Simulation summary

Formula & Space group & Theory & Volume per atom [A^3/atom] \\
\hline
CaZn₉Co₂ & P6/mmm, #191 & DFT-PBEsol & 14 \\